Computed values

GFN1-xTB (tight binding) gives InAl4As2P3 in R3m a wavenumber of the lowest-lying optical phonon at the Brillouin zone centre (negative if imaginary) of 35.64 cm^-1.